Simulation summary

At the r2SCAN level, MgAl(HPO4)(PO4)·2H2O (P21) shows a V/N of 10 A^3/atom. According to r2SCAN+rVV10, HgCd3Te4 (I-42m) has a V/N of 35 A^3/atom. According to r2SCAN, LaNiO2 (P4/mmm) has a V/N of 13 A^3/atom. At the rev-vdW-DF2 level, NbSeS (R3m) shows a V/N of 21 A^3/atom.